Simulation summary

Cl substituting for F (6-fold site) in Cs2RbTiF6 (I4/m) (1 in 18) was studied in PBEsol, where its energy of substitution equals 2.03 eV.

A neutral In antisite on the Ir site in hexagonal Mg3Ir2RhIn3 (P-62m, hexagonal) (27-atom cell, from the pure elements) was studied in HSE06 (remark: doubtful: it includes the strain energy of another functional's geometry), where its defect formation energy equals 0.89 eV.

cubic copper(I) tetracyanoborate (CuBC4N4) (P-43m, cubic) was studied in r2SCAN+D4, where its calculated maximum gap around the Fermi energy equals 3.449 eV and its calculated highest occupied to lowest unoccupied eigenvalue gap equals 3.449 eV.

Within HISS, TiPtSTe3 (P3m1) is found to have a highest spin magnetic moment among all atomic sites of 0.068 μB.

Within r2SCANh, Au substituting for Pt in Rb3PtH5 (P4/mbm) (1 in 4) is found to have a calculated maximum gap around the Fermi energy of 2.596 eV, a calculated highest occupied to lowest unoccupied eigenvalue gap of 0.893 eV, a total magnetization of the cell of 1 μB and a highest spin magnetic moment among all atomic sites of 0.032 μB.

A neutral vacancy on the Rb sublattice (12-fold site) in trigonal ordered Rb1.5Na0.5BeF4 (P-3m1, trigonal) (28-atom cell) was studied in HLE17, where its total magnetization of the cell equals 1 μB and its highest spin magnetic moment among all atomic sites equals 0.193 μB.

Within HSE06, a neutral vacancy on the O sublattice (site 3 of 3) in rhombohedral Sr3La4O9 (R3, rhombohedral) (32-atom cell) is found to have a calculated maximum gap around the Fermi energy of 3.009 eV and a calculated highest occupied to lowest unoccupied eigenvalue gap of 0.593 eV.

The (11-20) surface of trigonal VMo3Ga2C2 (P3m1, trigonal) (6.0 Å film) was studied in PET-MAD-S 1.6 (machine-learned potential), where its surface energy equals 2.44 J/m2.

Within r2SCAN+SOC, a neutral vacancy on the Nb sublattice in rhombohedral Nb2AuC (R-3m, rhombohedral) (28-atom cell) is found to have an electronic density of states near the Fermi level (within about 0.4 eV) of 0.474 states/eV per atom.

Within r2SCAN, rhombohedral ScAsO3 (R3m, rhombohedral) is found to have a unit-cell parameter a of 5.760 Å and a c-axis length of 7.631 Å.

Within HSE06, a neutral vacancy on the Rh sublattice in orthorhombic CdPtRh2O6 (Cmmm, orthorhombic) (30-atom cell) is found to have an electronic density of states near the Fermi level (within about 0.4 eV) of 0.394 states/eV per atom.

Within PET-OMAD-S (machine-learned potential), the (11-20) surface of trigonal Cd2HgS3 (P3m1, trigonal) (8.3 Å film) is found to have a surface energy of 0.34 J/m2.